low-density a-InGaZnO4 model with ρ = 5.24 g·cm⁻³, O atom (bonded to 1 Ga and 3 Zn; 3.52 Å from the defect) at an O vacancy holding one H (charge -1; as H on metal; the missing O was bonded to 1 In and 2 Zn; nearest metals In at 1.7 Å, Zn at 1.8 Å, Zn at 1.9 Å, Zn at 2.5 Å and Zn at 3.2 Å) / r2SCAN meta-GGA (remark: not checked against measurements; a learned potential made the glass; metals trap two of the electrons, and in HSE06 such forms are almost never as stable as charge +1; without the cell's charged background, about 0.2 eV higher per unit of positive charge; with the core hole its sign may differ) / O 1s BE shift (initial state only) vs. mean O BE of the defect-free film: -0.18 eV / initial-state contribution to the O 1s binding energy shift, referenced to the same atom with no defect present: -0.10 eV